Computed values

CsTc2As2 (I4/mmm, #139) / DFT-r2SCAN / crystallographic density Dx: 6.61 g/cc / ΔE vs. competing phases: 81 meV/atom / E_coh: 4.16 eV per atom / N(EF): 0.49 per eV per atom
LiMgTcSi (P4/nmm, #129) / DFT-r2SCAN / crystallographic density Dx: 4.56 g/cc / E_coh: 3.73 eV per atom / N(EF): 0.32 per eV per atom
zinc-blende MgSe (F-43m, #216) / DFT-r2SCAN / crystallographic density Dx: 3.26 g/cc / ΔE vs. competing phases: 5 meV/atom / E_coh: 3.59 eV per atom [experimental value: MgSe (phase not stated): cohesive energy = 662 kJ/mol (heats of formation); MgSe (rock salt, Fm-3m): density = 4.21 g/cm³]
Sb2Se2S (P21/m, #11) / DFT-PBEsol / crystallographic density Dx: 5.59 g/cc
Mg2RhH6 (Fm-3m) / DFT-PBE / crystallographic density Dx: 3.62 g/cc / ΔE vs. competing phases: 65 meV/atom / E_coh: 2.70 eV per atom / N(EF): 0.24 per eV per atom
K2CrAs (Cmcm) / r²SCAN+rVV10 / crystallographic density Dx: 2.88 g/cc / ΔE vs. competing phases: 110 meV/atom / E_coh: 2.44 eV per atom
Rb2NaScCl6 (Fm-3m, #225) / r²SCAN+rVV10 / crystallographic density Dx: 2.77 g/cc / ΔE vs. competing phases: -11 meV/atom / E_coh: 3.91 eV per atom
KZn4SnAs2 (P4/mmm, #123) / DFT-PBEsol / crystallographic density Dx: 5.40 g/cc / N(EF): 0.09 per eV per atom
β-MnO2 / r²SCAN+U / crystallographic density Dx: 5.21 g/cc [experimental value: density = 5 g/cm³ (pyrolusite)]
UFe3B2 (P6/mmm, #191) / DFT-PBE / crystallographic density Dx: 11.13 g/cc / ΔE vs. competing phases: -79 meV/atom / E_coh: 6.02 eV per atom / N(EF): 0.62 per eV per atom
SrGa6 (Cmmm, #65) / DFT-r2SCAN / crystallographic density Dx: 5.83 g/cc / ΔE vs. competing phases: 103 meV/atom / E_coh: 2.93 eV per atom / N(EF): 0.35 per eV per atom
Ac2Ni2I (P-6m2) / r²SCAN+rVV10 / crystallographic density Dx: 8.27 g/cc / ΔE vs. competing phases: -76 meV/atom / E_coh: 4.53 eV per atom / N(EF): 0.78 per eV per atom
Mg2SnP2 (P-3m1, #164) / DFT-r2SCAN / crystallographic density Dx: 3.47 g/cc / E_coh: 3.12 eV per atom
Nb3VB4O16 (P-4m2, #115) / DFT-r2SCAN / crystallographic density Dx: 5.02 g/cc / ΔE vs. competing phases: 57 meV/atom / E_coh: 6.59 eV per atom
Zr6CuTe2 (P-62m) / DFT-r2SCAN / crystallographic density Dx: 7.43 g/cc / ΔE vs. competing phases: -47 meV/atom / E_coh: 5.32 eV per atom / N(EF): 0.47 per eV per atom
TiNb3CuGe (C2, #5) / DFT-PBEsol / crystallographic density Dx: 8.04 g/cc / N(EF): 0.70 per eV per atom
SrNbO3F (Cmc21, #36) / DFT-PBEsol / crystallographic density Dx: 4.82 g/cc
Ba2GeTe4 (P21/m) / DFT-r2SCAN / crystallographic density Dx: 5.23 g/cc / ΔE vs. competing phases: 25 meV/atom / E_coh: 3.68 eV per atom
InAl2P3 (Imm2, #44) / r²SCAN+rVV10 / crystallographic density Dx: 3.30 g/cc / ΔE vs. competing phases: 4 meV/atom / E_coh: 4.06 eV per atom
LaTiVO6 (Cm) / DFT-r2SCAN / crystallographic density Dx: 4.72 g/cc / ΔE vs. competing phases: 122 meV/atom / E_coh: 6.55 eV per atom
PdBrF (P3m1, #156) / rev-vdW-DF2 / crystallographic density Dx: 5.51 g/cc / ΔE vs. competing phases: -14 meV/atom
Sc2Pt2SnTe (P-4m2, #115) / optB86b-vdW / crystallographic density Dx: 9.32 g/cc / ΔE vs. competing phases: 15 meV/atom
CaBr2 (Pbcn, #60) / r²SCAN+rVV10 / crystallographic density Dx: 3.45 g/cc / ΔE vs. competing phases: 5 meV/atom / E_coh: 4.02 eV per atom [experimental value: CaBr2 (Pnnm): density = 3.35 g/cm³ (298 K), cohesive energy = 263.8 kcal/mol (298 K)]
BaPd2Sb2 (I4/mmm) / DFT-r2SCAN / crystallographic density Dx: 7.89 g/cc / ΔE vs. competing phases: 8 meV/atom / E_coh: 3.92 eV per atom / N(EF): 0.39 per eV per atom